Calculations on the reaction dmap* + NH3* → Hdmap* + NH2* on Ni(111) (Hdmap: 1-dimethylamino-2-propanol, dmap: 1-dimethylamino-2-propoxide) with harmonic transition-state theory on optB88-vdW//rev-vdW-DF2 (remark: the same calculation in rev-vdW-DF2 missed its lab check on barriers) yield a log10 k_fwd (s⁻¹ per site, unit coverages) at 200 °C of 0.3, a log10 k_fwd (s⁻¹ per site, unit coverages) at 300 °C of 2.3, a log10 k_fwd (s⁻¹ per site, unit coverages) at 400 °C of 3.7 and a lg(k_rev/s⁻¹) at 300 °C, site-normalised, unit coverages of 9.5.
With PBE0-D3(BJ) on r2SCAN+rVV10 geometries, we obtain for the reaction Si-O + H2O → Si-OH + H-O of one molecule with one Si-O bond in porous carbon-doped oxide (SiCOH) with a methyl-to-silicon ratio of 2:3 (Si27C18O45H54 supercell) (site selected as typical, Si–O distance 1.63 Å, first shell of 3 O and 1 C for the attacked Si and 2 Si for the leaving O, Si–O–Si = 133°) (remark: the glass is a bond-switching model) a calculated HOMO–LUMO gap at Γ of the initial molecule-free cell of 7.82 eV, a calculated Γ-point band gap of the supercell in the pre-reaction complex of 7.88 eV, a calculated HOMO–LUMO gap of the transition-state cell at Γ of 7.41 eV and a calculated band gap Eg of the simulation cell (Γ point, product) of 7.86 eV.
With r2SCAN+rVV10, we obtain for the reaction CCTBA → Co2(CO)5(C6H10)* + CO* (CCTBA = dicobalt hexacarbonyl tert-butylacetylene) on bare Ru(0001) (1.01 nm² cell) a Co–C separation at the saddle point for the bond that breaks of 2.38 Å and a lower limit of the transition-state imaginary frequency of 152 1/cm.
With transition-state theory on HSE06-D3(BJ)//r2SCAN+rVV10, we obtain for the reaction Ru(cymene)(chd) → C16H21Ru* + H* (by C-H scission; Ru(cymene)(chd) = (1,3-cyclohexadiene)(p-cymene)ruthenium) on Cu2O(100) with bridging OH at an areal density of 5.6/nm², standing in for copper's native oxide (A = 1.43 nm², P = 10 Pa) (remark: r2SCAN+rVV10 missed its lab check on sticking probabilities; a lower path may exist; crowded by its periodic images; with estimated vibrations) a log k (base 10, k in s⁻¹) for the surface reaction from the adsorbed state at 250 °C of -4.7.
Calculations on a surface Ni atom (bonded to 6 Al and 4 Ni, and to Zn of the adsorbate; 0.2 Å below the adsorbate-free surface's top heavy atom; one of 2 alike) beside reacted ZnMe2 (split into CH3Zn (on Al and Ni) and CH3 (on Al and Ni)) on bare NiAl(110) surface (surface coverage 1.08 nm⁻²) with r2SCAN on r2SCAN+rVV10 geometries (remark: other products may be lower) yield an atoms-in-molecules (AIM) charge on Ni in the ground state of -1.70 e and a final-state Bader charge of Ni, including the core-hole charge of -0.87 e.
As measured, C60 (Fm-3m) has a defect level below the conduction band of 0.3 eV (film, for O, acceptor-like recombination centre). Calculations on the point defect O_C in cubic C [Fd-3m, #227] (ground-state configuration in each charge state) with HSE06 hybrid DFT (remark: the spin is unsure) yield an ε(0/-) − Ev of 4.12 eV, a pressure dependence of the (0/-1) level above EV, d(ET − EV)/dP of 4 meV/GPa and a pressure coefficient of EC − ε(0/-1) of 2 meV/GPa.
Calculations on an isolated W adatom on Cu(100) with 25% Al in the top layer with r2SCAN+rVV10 (remark: the adatom is metastable, as it's lower once it enters or rearranges the surface; functionals disagree on its spin; the added element's arrangement is assumed) yield a ΔE for adatom–surface atom exchange of -1.670 eV.
With optB88-vdW//r2SCAN+rVV10, we obtain for the reaction O-H* + MoO2Cl2 → O-MoO2Cl* + HCl at a full inhibitor layer of 2,2,6,6-tetramethyl-3,5-heptanedione (enol) (bound by Hthd + OH* → C11H19O2* + H2O; 1.4 per nm²), less one molecule per cell, on amorphous SiO2 surface with an OH density of 4.1 nm⁻² (simulation cell cross-section 1.45 nm²) (remark: not checked against measurements; one patch of a glass that a learned potential made; the slab has a lower form) an apparent activation energy relative to the separated reactants of -0.40 eV, an activation barrier from the adsorbed state of 0.57 eV, a ΔE_rxn (separated reactants → adsorbed products) of -0.85 eV and a ΔE_rxn (separated reactants → separated products) of -0.35 eV.
Calculations on TaN [P-6m2] (WC-type structure, in uniaxial strain normal to (0001), lateral lattice held) with r2SCAN meta-GGA (remark: past the first instability in r2SCAN) yield a d(Ta–N) of the most stretched bond at tensile strain ε = 33% of 2.560 Å, a d(Ta–N) of the most stretched bond at tensile strain ε = 36% of 2.592 Å and a d(Ta–N) of the most stretched bond at tensile strain ε = 39% of 2.625 Å.
With HSE06 hybrid DFT, we obtain for Ti_Hf near the a-HfO2/a-SiO2 interface (0.4 Å from interface 2 in a-HfO2, coordinated by 7 O) (remark: one site in one model; this method missed its lab check) an isotropic part of the 47Ti hyperfine tensor at the atom with the largest spin, charge state -3 of 29.1 MHz.
Calculations on hcp Ru(11-20) under a thin melt-quenched SiOCH layer (layer of 58 atoms per nm², mean of 2 samples, 80 Å² surface cell) with r2SCAN meta-GGA (remark: not checked against measurements; a learned potential made the layer; some of the deposited atoms didn't stay) yield a k∥-conserving fraction of electron reflection of 0.49 and an interband share of electron reflection of 0.56.
Calculations on Cl on O's site in amorphous Ga-Zn oxide (Ga:Zn = 1:2) (at an O site originally bonded to Ga at 1.85 Å, Zn at 1.97 Å, Zn at 2.02 Å, Zn at 2.12 Å) with HSE06 hybrid DFT (remark: a learned potential made the glass; not checked against measurements; one site in one model) yield a ΔE_rxn of O vacancy filling (½Cl2 reference, charge 0 → +1, EF = EC, negative when favored) of -1.61 eV and a ΔE_rxn of O vacancy filling (½Cl2 reference, charge +2 → +1, EF = EC, negative when favored) of -2.24 eV.
Calculations on the reaction CH3CHC* + O* → CH2CHC* + OH* on Co(0001) with rev-vdW-DF2 (remark: not checked against measurements) yield a reaction energy with each species adsorbed separately of 0.25 eV.
With r2SCAN-D4//ωB97X-D3(BJ), we obtain for the gas-phase ion-pair formation e⁻ + SnMe3(OPh) → SnMe2(OPh)⁺ (rearranged) + CH3⁻ + e⁻ (remark: not checked against measurements) an Eth (thermochemical, 0 K) of 9.31 eV.
Calculations on the gas-phase reaction RhFCl2⁻ → RhCl2⁻ + F with ωB97M-V//ωB97X-D3(BJ) (remark: not checked against measurements; a ground state's spin is unsure) yield a fragmentation energy at 0 K of 3.36 eV.
With rev-vdW-DF2, we obtain for CH3CHCH3* on Si-terminated C54-TiSi2(111) a net QTAIM charge on the adsorbate of -0.62 e, a ΔΦ_ads at an area of 1.36 nm² per adsorbate of -0.31 eV and a highest harmonic vibrational frequency of the adsorbate of 3002 1/cm.
Calculations on the gas-phase reaction Ru(cymene) + Si(NH2)4 → RuH(NHSi(NH2)3)(cymene) (second reactant: a molecular model of an amino group; surface modeled: silicon nitride; cymene: p-cymene) with ωB97M-V//ωB97X-D3(BJ) (ωB97X-V for some structures) (remark: not checked against measurements; another of the model's groups binds in the highest saddle, which may lie too low) yield an enthalpy of the singlet transition state relative to the separated reactants at 298 K of -82.8 kJ mol⁻¹.
With HSE06 (partly with r2SCAN force constants) + T-matrix and Boltzmann transport, we obtain for the point defect La_In in cubic In2O3 (neutral defect on the C2 indium site) (remark: the same calculation in r2SCAN missed its lab check) a defect density required to reduce the lattice thermal conductivity by 10% at 300 K of 9.9e+19 cm^-3.
With HSE06 on r2SCAN+rVV10 geometries, we obtain for a rhombohedrally stacked H-MoTe2 bilayer (AbA/BcB from bottom to top) (compressive normal stress of 1 GPa across the layers, letters run bottom to top, capital letters denote anions) (remark: not checked against measurements) an energy difference between the two topmost valence bands at K of 81 meV and an atom-averaged electrostatic potential of the upper layer minus that of the lower layer of -65.2 mV.
With r2SCAN+rVV10, we obtain for a 180° domain wall on the (010) plane of Pca2_1 ZrO2 (tetragonal mode keeps its sign, polar-layer registry shifted by half a unit cell, lattice strain of 0% in a and +3% in b, normal to the polar direction) (remark: not checked against measurements) a wall energy of 228.1 mJ/m², an areal energy barrier for the whole domain wall to move by one step, oxygen not leaving its cation tetrahedron of 49.5 mJ/m², a critical field for rigid domain-wall motion at 0 K with oxygen remaining in its cation tetrahedron of 3.1 MV/cm, a polarization jump across the domain wall, O kept within its cation tetrahedron of 97.5 μC cm⁻² and an expansion across the domain wall of 5 pm.
With PBE0-D3(BJ)//ωB97X-D3(BJ), we obtain for the gas-phase dissociative electron attachment e⁻ + YO(OH) → YO⁻ + OH (remark: not checked against measurements) an Eth (thermochemical, 0 K) of 3.27 eV.
Calculations on interstitial Cl in amorphous In-Zn oxide (In:Zn = 1:2) (at a site where it rests at charge -1 as a chloride ion, with Cl bonded to Zn at 2.60 Å, In at 2.64 Å, Zn at 2.69 Å, Zn at 2.77 Å, Fermi level at the conduction band minimum, against ½Cl2) with r2SCAN meta-GGA (remark: a learned potential made the glass; not checked against measurements; one site in one model) yield a formation energy at charge -1 of -0.79 eV.
Calculations on an O atom (bonded to 2 In and 2 Ga; 2.83 Å from the defect) at an O vacancy holding two H (charge 0; as two H on metals; the missing O was bonded to 1 In, 1 Ga and 2 Zn; nearest metals Zn at 2.0 Å, Zn at 2.0 Å, Ga at 2.5 Å, In at 2.8 Å and Zn at 3.1 Å) in amorphous In-Ga-Zn-O (In:Ga:Zn = 2:1:2) with LAK on r2SCAN geometries (remark: such values missed their lab check; a learned potential made the glass; includes a lasting rearrangement of the glass) yield a ¹⁷O quadrupole coupling C_Q (eQV_zz/h) of -2.41 MHz.
Calculations on a C dangling bond (backed by three C, a C on a Si site of the top layer) with P in place of the C near the interface of SiO2 on the polar faces of 4H-SiC (model 4) (1.1 Å into the 4H-SiC from its (0001) silicon-face interface with SiO2 (interface 1)) with HISS (remark: one site in one model; one charge is only metastable; the same calculation in HSE06 missed its lab check) yield an Et − Ev (+2/+1), 4H-SiC of -0.01 eV.